Calculated properties

1. In$_4$P$_3$Sb, thin film exposing the (11-20) face, slab thickness ca. 11 Å, Miller indices {110} in the underlying cubic lattice, As substitution at the outermost Sb positions: HSE12s CBM depth below vacuum 4.03 eV